First-principles data

With r²SCAN+rVV10, we obtain for a freestanding (-111)-oriented monoclinic Hf0.5Zr0.5O2 (P21/c) thin film with a thickness of 2 cation layers (Hf/Zr in alternate layers, double-sided adsorption, 4 H2O per side, cell area 44 Å²) (remark: not checked against measurements) an effective coordination number in cation layer 1 (counted from the surface, mean of both faces) of 6.7.
Calculations on a free-standing (101) film of 6 cation layers cut from tetragonal (P42/nmc) ZrO2 (indexed on a 3.6 × 3.6 × 5.2 Å cell, 1×2 cell, bare) with r²SCAN+rVV10 (remark: not checked against measurements) yield an effective coordination number in cation layer 1 (counted from the surface, mean of both faces) of 5.6, an effective coordination number in cation layer 2 (counted from the surface, mean of both faces) of 6.8 and an effective coordination number in cation layer 3 (counted from the surface, mean of both faces) of 6.7.
With r²SCAN+rVV10, we obtain for a freestanding (001)-oriented HfO2 thin film 6 cation layers thick, cut from the ferroelectric orthorhombic Pca2_1 phase (polar axis c, in-plane lattice relaxed, with areas as cut, with 1 × (OH⁻ added on the positive face and H⁺ added on the negative face) per 26 Å² cell) (remark: not checked against measurements) an effective coordination number in cation layer 1 (counted from the polarization's positive face) of 5.6, an effective coordination number in cation layer 2 (counted from the polarization's positive face) of 6.8, an effective coordination number in cation layer 3 (counted from the polarization's positive face) of 6.8, an effective coordination number in cation layer 4 (counted from the polarization's positive face) of 6.8, an effective coordination number in cation layer 5 (counted from the polarization's positive face) of 6.7 and an effective coordination number in cation layer 6 (counted from the polarization's positive face) of 5.8.
Calculations on the 6-cation-layer free-standing (001) slab of C2/m θ-Al2O3 (2×1 slab with NH3 adsorbed on both sides, 1 per 34 Å² on each, indexed to a 11.8 × 2.9 × 5.6 Å cell) with r²SCAN+rVV10 (remark: not checked against measurements) yield an effective coordination number in cation layer 1 (counted from the surface, mean of both faces) of 4.7, an effective coordination number in cation layer 2 (counted from the surface, mean of both faces) of 4.9 and an effective coordination number in cation layer 3 (counted from the surface, mean of both faces) of 4.9.